First-principles data

## the transition state of the gas-phase protolysis ReF6 + H2O2 → Re(OOH)F5 + HF, doublet path
ωB97X-D3(BJ) results
magnitude of ν_imag: 232 cm^-1
overall charge on the first reactant's atoms by Hirshfeld (stockholder) partitioning: -0.10 e
integrated spin density on the atoms of reactant 1: 0.99

## the transition state of the gas-phase protolysis Ga(CH3)2I + HI → Ga(CH3)I2 + CH4, singlet path
ωB97X-D3(BJ) results
magnitude of ν_imag: 957 cm^-1
bond length d_Ga–H of the additional bond between the two reacting species: 1.90 angstrom
Mayer bond order (MBO) of the additional Ga–H bond linking the reactants: 0.12
overall charge on the first reactant's atoms by Hirshfeld (stockholder) partitioning: 0.00 e

## transition state of the gas-phase ligand exchange Ti(N(CH3)2)2Cl2 + Al(CH3)3 → Ti(N(CH3)2)(CH3)Cl2 + Al(N(CH3)2)(CH3)2, singlet path
ωB97X-D3(BJ) results
magnitude of ν_imag: 103 cm^-1
bond length d_Cl–Al of the additional bond between the two reacting species: 2.14 angstrom
Mayer bond order (MBO) of the additional Cl–Al bond linking the reactants: 1.04
overall charge on the first reactant's atoms by Hirshfeld (stockholder) partitioning: -0.01 e

## the transition state of the gas-phase ligand exchange HfF4 + SiCl(CH3)3 → HfClF3 + SiF(CH3)3, singlet path
ωB97X-D3(BJ) results
magnitude of ν_imag: 156 cm^-1
overall charge on the first reactant's atoms by Hirshfeld (stockholder) partitioning: -0.13 e

## the first transition state in the aqueous cleavage of the In-As bond of In(OH)2(H2O)-AsH2 (a cluster model of InAs) by HBr, 3 further explicit waters, etchant at 1 mol/L, its parts already together, a path on which the metal first binds the new group; at this point: In-Br forms
B3LYP-D4/C-PCM results
magnitude of the imaginary frequency ν‡: 39 cm^-1

## transition state of the gas-phase reaction Ru(C2H5)Cp(CO)2 + HOSiH2OSiH2OH → Ru(OSiH2OSiH2OH)Cp(CO)2 + C2H6, singlet path, step 1 of 2; path: proton relay through the neighboring OH; second reactant: a molecular model of a pair of neighbouring silanols; surface modeled: silica
ωB97X-D3(BJ) results
magnitude of ν_imag: 972 cm^-1
bond length d_Ru–H of the additional bond between the two reacting species: 1.96 angstrom
Mayer bond order (MBO) of the additional Ru–H bond linking the reactants: 0.17
overall charge on the first reactant's atoms by Hirshfeld (stockholder) partitioning: 0.53 e

## the first transition state in the aqueous cleavage of the Ga-O bond of Ga(OH)2(H2O)-OGa(OH)2(H2O) (a cluster model of Ga2O3) by H3PO4, 3 further explicit waters, etchant at 1 mol/L, a path on which the metal first binds the new group; at this point: Ga-O forms
B3LYP-D4/C-PCM results
magnitude of the imaginary frequency ν‡: 82 cm^-1
r(Ga–O, forming): 2.452 angstrom
bond angle between the attacking and departing groups: 75 °

## transition state of the gas-phase ligand metathesis of Co(CH2CHCH2)(CO)3 with TiCl4 yielding CoCl(CO)3 and Ti(CH2CHCH2)Cl3, singlet path, step 1 of 2
ωB97X-D3(BJ) results
magnitude of ν_imag: 53 cm^-1
overall charge on the first reactant's atoms by Hirshfeld (stockholder) partitioning: -0.03 e

## transition state of the gas-phase ligand exchange Pt(CH3)2(cod) + SiH2I2 → Pt(CH3)(cod)I + SiH2ICH3, singlet path, step 1 of 2; cod: 1,5-cyclooctadiene
ωB97X-D3(BJ) results
magnitude of ν_imag: 23 cm^-1
bond length d_Pt–Si of the additional bond between the two reacting species: 2.39 angstrom
Mayer bond order (MBO) of the additional Pt–Si bond linking the reactants: 0.84
overall charge on the first reactant's atoms by Hirshfeld (stockholder) partitioning: 0.53 e

## second transition state in the aqueous cleavage of the Ti-N bond of Ti(OH)3-NHTi(OH)3 (a cluster model of the oxidised surface of a nitride of Ti) by HF2⁻ with NH4⁺, 3 further explicit waters, etchant at 1 mol/L, its parts already together, a path on which the metal first binds the new group; at this point: Ti-F forms
B3LYP-D4/C-PCM results
magnitude of the imaginary frequency ν‡: 59 cm^-1
bond angle between the attacking and departing groups: 79 °

## the transition state of the gas-phase ligand exchange Mo(CH2CHCH2)4 + BH3 → MoH(CH2CHCH2)3 + BH2CH2CHCH2, singlet path, step 1 of 2
ωB97X-D3(BJ) results
magnitude of ν_imag: 275 cm^-1
overall charge on the first reactant's atoms by Hirshfeld (stockholder) partitioning: 0.53 e

## the transition state of the gas-phase oxidative addition IrH(CO)3 + HI → IrH2I(CO)3, singlet path
ωB97X-D3(BJ) results
magnitude of ν_imag: 55 cm^-1
overall charge on the first reactant's atoms by Hirshfeld (stockholder) partitioning: 0.07 e

## the transition state of the gas-phase silylation Mo(N(CH3)2)4 + SiH2Cl2 → Mo(N(CH3)2)3(SiHCl2) + HN(CH3)2, singlet path, step 1 of 2
ωB97X-D3(BJ) results
magnitude of ν_imag: 691 cm^-1
overall charge on the first reactant's atoms by Hirshfeld (stockholder) partitioning: 0.39 e

## transition state of the gas-phase protolysis Pt(acac)2 + CH3CH(CH3)OH → Pt(CH3CH(CH3)O)(acac) + Hacac, singlet path; Hacac: acetylacetone (enol), acac: acetylacetonate
ωB97X-D3(BJ) results
magnitude of ν_imag: 739 cm^-1
overall charge on the first reactant's atoms by Hirshfeld (stockholder) partitioning: 0.08 e

## transition state of the gas-phase ligand metathesis of SiCl3CH3 with Al(CH3)3 yielding SiCl2(CH3)2 and Al(CH3)2Cl, singlet path
ωB97X-D3(BJ) results
magnitude of ν_imag: 80 cm^-1
overall charge on the first reactant's atoms by Hirshfeld (stockholder) partitioning: -0.04 e

## activated complex in the gas-phase protolytic reaction between SiH3F and H2 that yields SiH4 and HF, singlet path
ωB97X-D3(BJ) results
magnitude of ν_imag: 1151 cm^-1
bond length d_Si–H of the additional bond between the two reacting species: 1.80 angstrom
Mayer bond order (MBO) of the additional Si–H bond linking the reactants: 0.20
overall charge on the first reactant's atoms by Hirshfeld (stockholder) partitioning: -0.09 e